First-principles data

Calculations on the reaction Si-O + HBr → Si-Br + H-O of one molecule with one Si-O bond in SiO₂ (amorphous, ordinary density, from bond switching) (reacted configuration for one typical 1.61 Å bond, starting first shell of attacked Si: 4 O, of departing O: 2 Si, starting angle at O 146°) with r2SCAN+rVV10 (remark: the glass is a bond-switching model; the attacked bond doesn't fully break) yield a distance from the attacked Si to the leaving O of 2.09 Å, a distance from the attacked Si to the molecule's Br of 2.24 Å, a distance from the molecule's Br to the transferred H of 3.63 Å and a distance from the leaving O to the transferred H of 0.97 Å.
Calculations on the reaction Si-O + H2 → Si-H + H-O of one molecule with one Si-O bond in amorphous-phase La₂Si₂O₇ (at one 1.63 Å bond picked for a low transition state, with the attacked Si bonded to 4 O, and the leaving O to 1 Si and 2 La at angles of 99° and 124° to the bond, at the transition state) with r2SCAN+rVV10 (remark: a learned potential made the glass; other bonds change too; the highest of 2 saddles; a higher saddle may lie on the way) yield a distance from the attacked Si to the leaving O of 1.69 Å, a distance from the attacked Si to the molecule's attacking H of 2.98 Å, a distance from the molecule's attacking H to the transferred H of 1.78 Å and a distance from the leaving O to the transferred H of 0.99 Å.
Calculations on the reaction Si-O + HCl → Si-Cl + H-O of one molecule with one Si-O bond in x = 1.75 composition of a-SiOₓ modeled by Si₄₀O₇₀ (reacted configuration for one typical 1.62 Å bond, starting first shell of attacked Si: 4 O, of departing O: 2 Si, starting angle at O 127°) with r2SCAN+rVV10 (remark: the glass is a bond-switching model) yield a distance from the attacked Si to the leaving O of 2.70 Å, a distance from the attacked Si to the molecule's Cl of 2.03 Å, a distance from the molecule's Cl to the transferred H of 3.39 Å and a distance from the leaving O to the transferred H of 0.97 Å.
With r2SCAN+rVV10, we obtain for the reaction Si-O + HBr → Si-Br + H-O of one molecule with one Si-O bond in fluorine-doped silicate glass (SiOF) with 7 at% F (Si₃₆F₈O₆₈ supercell) (at one 1.62 Å bond picked for a low transition state, with the attacked Si bonded to 1 F and 3 O, and the leaving O to 2 Si at an angle of 122° to the bond, at the transition state) (remark: the glass is a bond-switching model; the attacked bond doesn't fully break) a distance from the attacked Si to the leaving O of 1.75 Å, a distance from the attacked Si to the molecule's Br of 2.79 Å, a distance from the molecule's Br to the transferred H of 1.83 Å and a distance from the leaving O to the transferred H of 1.08 Å.